Simulation summary

* MgNb$_4$O$_{10}$ in P1, No. 1: r2SCAN meta-GGA shear elastic modulus 80 GPa, elastic modulus 206 GPa
* K4Ni3F10 in I4/mmm: r²SCAN+U shear elastic modulus 35 GPa, elastic modulus 90 GPa
* Li$_2$AcAlS$_4$ in Ama2, No. 40: r2SCAN meta-GGA shear elastic modulus 29 GPa, elastic modulus 75 GPa
* orthorhombic CuGeO$_3$: r2SCAN meta-GGA shear elastic modulus 29 GPa, elastic modulus 72 GPa
* B2 RuSi: r2SCAN meta-GGA shear elastic modulus 119 GPa, elastic modulus 313 GPa
* Ta2NbB2 in P4/mbm: r2SCAN meta-GGA shear elastic modulus 192 GPa, elastic modulus 464 GPa
* Al2Si5C5N2 in R3m: r²SCAN+rVV10 shear elastic modulus 175 GPa, elastic modulus 416 GPa
* Cu$_3$AgP$_8$ in P2$_1$, No. 4: r2SCAN meta-GGA shear elastic modulus 49 GPa, elastic modulus 124 GPa
* Fe3Co2 in I4/mmm: r2SCAN meta-GGA shear elastic modulus 107 GPa, elastic modulus 272 GPa
* ZrPtGe in P6$_3$mc, No. 186: r2SCAN meta-GGA shear elastic modulus 65 GPa, elastic modulus 170 GPa
* Cs$_2$CuVTe$_4$ in Pca2$_1$, No. 29: r2SCAN meta-GGA shear elastic modulus 6 GPa, elastic modulus 16 GPa
* Zr2ZnO in P63/mmc: r2SCAN meta-GGA shear elastic modulus 72 GPa, elastic modulus 184 GPa
* Cs$_2$TlCuO$_2$ in C2/c, No. 15: r²SCAN+U shear elastic modulus 8 GPa, elastic modulus 21 GPa
* Zr$_2$NTe$_2$ in P$\bar{3}$m1, No. 164: r2SCAN meta-GGA shear elastic modulus 19 GPa, elastic modulus 49 GPa
* Sr$_2$LaZnTe$_2$ in P$\bar{3}$m1, No. 164: r2SCAN meta-GGA shear elastic modulus 19 GPa, elastic modulus 47 GPa
* Cu2FeAlO4 in P-3m1: r²SCAN+U shear elastic modulus 63 GPa, elastic modulus 169 GPa
* Ni3ZnAlGe5 in Immm: GGA-PBEsol shear elastic modulus 49 GPa, elastic modulus 130 GPa
* Ba$_2$C$_6$N in P$\bar{3}$m1, No. 164: r2SCAN meta-GGA shear elastic modulus 60 GPa, elastic modulus 153 GPa
* Ag$_2$ZnGeTe$_4$ in I$\bar{4}$, No. 82: r²SCAN+rVV10 shear elastic modulus 16 GPa, elastic modulus 44 GPa
* Sr$_8$MnGe in R3m, No. 160: r2SCAN meta-GGA shear elastic modulus 10 GPa, elastic modulus 25 GPa
* FeNiB2 in Amm2: r2SCAN meta-GGA shear elastic modulus 155 GPa, elastic modulus 388 GPa
* KSr$_3$Ti$_2$Ta$_2$O$_{12}$ in P$\bar{4}$m2, No. 115: r2SCAN meta-GGA shear elastic modulus 115 GPa, elastic modulus 287 GPa
* TmRhZrRuTe$_2$ in R3m, No. 160: r²SCAN+rVV10 shear elastic modulus 60 GPa, elastic modulus 156 GPa
* Ni$_4$TaNb$_4$Sb$_3$O$_{24}$ in P1, No. 1: r²SCAN+U shear elastic modulus 89 GPa, elastic modulus 232 GPa